{"compound": "AlNi3", "space_group": "Pm-3m", "system": "bound P–vacancy pair, with the vacancy on the Ni site,, phosphorus with 8 Ni and 4 Al in its coordination shell", "method": "r2SCAN", "remark": "run without spin, though r2SCAN would give the crystal moments", "shortest P-Ni interatomic distance [Å]": 2.39, "shortest P-Al interatomic distance [Å]": 2.65, "off-center displacement of P from the vacancy at the nearest ideal Ni site [Å]": 0.00}